With r2SCAN+SOC, we obtain for Ru substituting for Ti in Pb2TiNbO6 in P4/mmm (1 in 4) (remark: doubtful: it includes the strain energy of another functional's geometry) a substitution energy of 5.22 eV. Calculations on the (100) surface of Zr3Cr2N5 in C2/m (8.8 Å film) with DFT-HSE06 yield a computed band gap of 0.00 eV. With DFT-r2SCAN, we obtain for NbIr₂Rh in P4/mmm a formation energy of -0.65 eV/atom. With HSE06+D3(BJ), we obtain for ZrTa₂MoS₈ in Pmm2 a formation energy of -1.27 eV/atom. With MS1, we obtain for the (100) surface of TiCrN in P4/nmm (5.9 Å film) (remark: doubtful) a work function of 3.54 eV. Calculations on neutral N at an interstitial site (Nᵢ) in Ba₃In₃Ga₂ in P6₃/mmc (32-atom cell) with DFT-PBEsol yield a density of states within about 0.4 eV of the Fermi level of 0.491 states/eV per atom. With DFT-PBEsol, we obtain for a neutral C vacancy (site 1 of 6) in VSiC2 in P3m1 (48-atom cell) a density of states within about 0.4 eV of the Fermi level of 0.390 states/eV per atom. With DFT-r2SCAN, we obtain for Ir₅Rh₄ in Immm a lattice constant a of 2.704 Å, a lattice constant b of 8.115 Å, a lattice constant c of 11.47 Å, a density of 18.11 g/cm³, a mean distance to the nearest neighbour of 2.692 Å and a shortest distance between two atoms of 2.690 Å. With GAM, we obtain for a (010)-oriented surface of Li₃Tl₂Br₅ in C2/m (8.3 Å film) an electron affinity of 2.61 eV. Calculations on a nanosheet of Ti₂CF₂ MXene (2 layers) with mBEEF yield a work function of 4.90 eV. With DFT-PBEsol, we obtain for neutral Zr on the Y site (ZrY) (site 2 of 2) in Y₂MnZrS₆ in R3 (30-atom cell) a net spin moment of the cell of 14 μB and a largest spin moment on one atom of 4.054 μB. With r2SCAN+rVV10, we obtain for a (110)-oriented surface of MnSn₄Te₅ in I4 (20.7 Å film) (remark: not the ground state) an ionization energy of 4.34 eV. Calculations on Sc₃Ga₃Al₂N₈ in P4̄ with DFT-HSE06 yield a computed widest gap near the Fermi level of 4.070 eV and a computed gap between filled and empty levels of 4.070 eV. Calculations on a (101̄0)-oriented surface of Mg₃RhAg₂ in P3̄m1 (7.8 Å film) with DFT-r2SCAN yield a surface energy of 1.28 J/m2. With DFT (LDA), we obtain for Ag₃AsS₄ in I4̄2m (remark: doubtful) a hole mass (harmonic mean over directions) of 0.874 m_e. With DFT-HSE06, we obtain for Nb₂In in I4/mmm a density of states within about 0.4 eV of the Fermi level of 0.580 states/eV per atom. Calculations on a (110)-oriented surface of Mn₄Co₃Ni in P4/mmm (8.0 Å film) with DFT-r2SCAN yield a density of states within about 0.2 eV of the Fermi level of 0.513 states/eV per atom and a largest spin moment on one atom of 3.832 μB. With DFT-PBEsol, we obtain for the (001) surface of CoGa2 in Cmcm (22.4 Å film) a work function of 4.33 eV. Calculations on a neutral Al monovacancy (VAl) (site 1 of 5) in Mo₂CoAl₉ in P1 (36-atom cell) with r2SCAN+rVV10 yield a density of states within about 0.4 eV of the Fermi level of 0.471 states/eV per atom. Calculations on Rb substituting for Ba in Ba3SrAs in R-3m (1 in 21) with DFT-r2SCAN yield a lattice constant a of 9.295 Å, a lattice constant c of 11.32 Å, a mean distance from the doped site to its 2 nearest neighbours of 3.505 Å and a change in volume per atom of 0.421 %. With PBEsol+DMFT, we obtain for FeCoB₂ in Pmc2₁ a largest lasting moment of a d shell in the paramagnet of 0.628 μB, a largest instantaneous moment of a d shell of 1.788 μB and a mass enhancement of the quasiparticles of 1.719. With HISS, we obtain for a (110)-oriented surface of InCu₃O₂ in Cmce (11.4 Å film) an electron affinity of 3.78 eV. Calculations on SrCaU₂O₈ in P2/m with HISS+SOC (remark: doubtful) yield a hole mass (harmonic mean over directions) of 2.593 m_e. Calculations on Ni₃In₂ in P6₃/mmc with MACE-MPA-0 (machine-learned potential) yield a volume of 15.6 Å³/atom. Calculations on C15 TiCr₂ with rev-vdW-DF2 yield a density of states within about 0.4 eV of the Fermi level of 0.673 states/eV per atom. Calculations on a (001)-oriented surface of Ti₆CN₂ in P4₂/mnm (18.2 Å film) with DFT-HSE06 yield a computed band gap of 0.00 eV. Calculations on neutral Hf on the Pb site (HfPb) in Sc₂PbHfO₆ in R3 (40-atom cell) with DFT-HSE06 yield a mean outward shift of the defect site's first shell of neighbours of -0.281 Å and a largest shift of a host atom of 0.394 Å. With mBEEF, we obtain for a neutral Nb-on-Al antisite (next to 8 Al, 2 Mo, 1 Nb and 1 Ti) in TiNbMo2Al12 in I4/mmm (32-atom cell, from the pure elements) (remark: doubtful: it includes the strain energy of another functional's geometry) a formation energy of 1.45 eV. Calculations on Ce₂Pd₂In in P4/mbm with DFT-r2SCAN (remark: doubtful) yield a net magnetic moment of 0.33 μB/atom. With optB88-vdW, we obtain for a (001)-oriented surface of IrIn₂O₆ in Pnnm (17.4 Å film) a density of states within about 0.2 eV of the Fermi level of 0.551 states/eV per atom. Calculations on a (100)-oriented surface of Mn₃Zn₂Ga₂ in C2/m (13.4 Å film) with DFT (LDA) yield a net magnetic moment of 1.23 μB/atom. Calculations on Pd₂Cu₂InSn in I4mm with SevenNet-0 (machine-learned potential) yield an elastic constant C44 of 16.47 GPa, a Poisson's ratio (Hill average) of 0.416, a longitudinal speed of sound in a polycrystal of 3.707 km/s, a transverse speed of sound in a polycrystal of 1.403 km/s and an elastic Debye temperature of 184.0 K.